According to r2SCAN, the Ca-Ag-Zn-Ga compound Ca2Ag4Zn3Ga in P-4m2, tetragonal has an ω_p of 5.72 eV, a square root of the mean-square Fermi velocity of 7.24 ×10⁵ m/s, a resistivity–mean free path product (ρλ) of 11.7 ×10⁻¹⁶ Ω m², a smallest principal plasma frequency of 4.94 eV, an ω_p,max of 6.08 eV and a product of resistivity and electron mean free path along the most favourable axis of 10.2 ×10⁻¹⁶ Ω m².